Calculated properties

## monoclinic YCrO₄F in C2/m, #12
r²SCAN results
highest polar longitudinal frequency: 1080 cm-1

## monoclinic Hg₂CdS₃ in Cc, #9
r2SCAN and r2SCAN+rVV10 results
highest polar longitudinal frequency: 296 cm-1

## triclinic InCr(BF₄)F₂ in P1, #1
r2SCAN+U and HSE06 results
highest polar longitudinal frequency: 1189 cm-1

## cubic Rb₂PtH₆ in Fm-3m, #225
r²SCAN results
highest polar longitudinal frequency: 1794 cm-1

## monoclinic trititanium pentoxide (Ti₃O₅) in P2/c, #13
r2SCAN+U and PBEsol+U results
highest polar longitudinal frequency: 835 cm-1

## tetragonal thallium gallium diselenide (TlGaSe₂) in I4/mcm, #140
r2SCAN and r2SCAN+rVV10 results
highest polar longitudinal frequency: 259 cm-1

## orthorhombic manganese chromate (MnCrO₄) in Cmcm, #63
r2SCAN+U and HSE06 results
highest polar longitudinal frequency: 980 cm-1

## monoclinic Ca₂Mg₂As₃ in C2/m, #12
r²SCAN results
highest polar longitudinal frequency: 327 cm-1

## rhombohedral CsLaS₂ in R-3m, #166
r2SCAN and r2SCAN+rVV10 results
highest polar longitudinal frequency: 279 cm-1

## monoclinic C₂H₄AgN₅O₅ in Cc, #9
r2SCAN and r2SCAN+rVV10 results
highest polar longitudinal frequency: 3460 cm-1

## tetragonal SrCaSi₂P₄ in I-4, #82
r²SCAN results
highest polar longitudinal frequency: 534 cm-1

## Ag2Ti4O9 in C2/m
r²SCAN results
highest polar longitudinal frequency: 1001 cm-1

## monoclinic Sr₂TmTaO₆ in P2₁/c, #14
r²SCAN results
highest polar longitudinal frequency: 707 cm-1

## rhombohedral thallium(I) oxide (Tl₂O) in R-3m, #166
r2SCAN and r2SCAN+rVV10 results
highest polar longitudinal frequency: 389 cm-1

## alpha-manganese sulfate
r2SCAN+U and HSE06 results
highest polar longitudinal frequency: 1257 cm-1

## TiV2O4 in Fd-3m
PBEsol+U results
highest polar longitudinal frequency: 728 cm-1

## Ba4Mn3O10 in Cmce
r2SCAN+U and HSE06 results
highest polar longitudinal frequency: 752 cm-1

## NaGaCl4 in P212121
r2SCAN and r2SCAN+rVV10 results
highest polar longitudinal frequency: 398 cm-1

## cubic CaTeF₆ in Fm-3m, #225
r²SCAN results
remark: has imaginary modes
highest polar longitudinal frequency: 528 cm-1

## Ca2HfO4 in Pbca
r²SCAN results
highest polar longitudinal frequency: 681 cm-1

## orthorhombic gallium niobate (GaNbO₄) in Pnc2, #30
r²SCAN results
highest polar longitudinal frequency: 851 cm-1

## RhSbO4 in I41md
r²SCAN results
highest polar longitudinal frequency: 772 cm-1

## trigonal K₃V₃O₈ in P-3m1, #164
r2SCAN+U and HSE06 results
highest polar longitudinal frequency: 1011 cm-1

## monoclinic potassium hexafluorohafnate (K₂HfF₆) in C2/c, #15
r²SCAN results
highest polar longitudinal frequency: 549 cm-1

## tetragonal Tl₂HgGeTe₄ in I-42m, #121
r2SCAN and r2SCAN+rVV10 results
highest polar longitudinal frequency: 223 cm-1

## monoclinic Sr₃Fe₂WO₉ in C2/m, #12
r2SCAN+U and HSE06 results
highest polar longitudinal frequency: 843 cm-1

## α-molybdenum ditelluride
r2SCAN and r2SCAN+rVV10 results
highest polar longitudinal frequency: 292 cm-1

## monoclinic Fe₆OF₁₁ in Cm, #8
r2SCAN+U and HSE06 results
highest polar longitudinal frequency: 740 cm-1

## monoclinic Ag₂CdSnSe₂S₂ in C2, #5
r2SCAN and r2SCAN+rVV10 results
highest polar longitudinal frequency: 349 cm-1

## monoclinic AgMn₃(H₂AsO₄)(AsO₄)₂ in C2/c, #15
r2SCAN+U and HSE06 results
highest polar longitudinal frequency: 2109 cm-1

## CdZn2O3 in Cc
r²SCAN results
highest polar longitudinal frequency: 543 cm-1

## tetragonal CuMn₂InSe₄ in I-42m, #121
r2SCAN+rVV10 and HSE06 results
highest polar longitudinal frequency: 250 cm-1